Simulation summary

- La2IrPt3Sb4 [P-4m2]: r2SCAN average interband ε₂ between 800 and 2500 nm 32
- Cs2CrNp2Se6 [C2/m]: r2SCAN+rVV10 formation energy -1.48 eV atom⁻¹
- Nb2Ru5GaB2 [P4/mbm]: r2SCAN Nb-site Vzz 4.07 ×10²¹ V/m², niobium electric field gradient (EFG) asymmetry parameter 0.07, magnitude of the Nb quadrupole coupling constant 31.5 MHz, highest nuclear quadrupole resonance frequency of niobium 5.25 MHz, Ga-site Vzz 2.95 ×10²¹ V/m², gallium electric field gradient (EFG) asymmetry parameter 0.00
- GaSn₂V₅ [#140]: r2SCAN calculated electronic band gap 0.07 eV